Calculated properties

RPBE ΔSCF on r²SCAN+rVV10 geometries predicts that a Cl atom (bonded to W, and to Ru of the surface; one of 4 alike) of intact adsorbed WCl5 on pristine RuAl (110) facet (surface coverage 1.00 nm⁻²) (remark: its lab check passed, but had no case like this; at best metastable, as a reacted form is lower) has a core-level Cl 2p3/2 binding energy (from the Fermi level, calibrated to one measured line) of 198.52 eV.

HSE06 ΔSCF on r²SCAN+rVV10 geometries gives a Cl atom (bonded to Zr, and to In of the surface) of intact adsorbed ZrCl4 on clean surface of InGaZnO₄ in the amorphous phase (surface coverage 0.86 nm⁻²) (remark: its lab check passed, but had no case like this; one small patch, and a learned potential made the glass) a core-level Cl 2p3/2 binding energy (from the vacuum level of the adsorbate-free surface, calibrated to one measured line) of 204.82 eV.